Computed values

Q: What does DFT-r2SCAN give for MgGa2HfN4 (No. 10)?
A: The median optical transition energy is 7.046 eV.

Q: What does DFT-PBEsol give for PbSnMgTe3 (No. 15) (71% unlike-species pairs, C2 ordering) (remark: doubtful: a label or description may not fit the structure that was computed)?
A: The median optical transition energy is 1.962 eV and the energy relative to the ordered Imm2 structure is -2.493 meV/atom.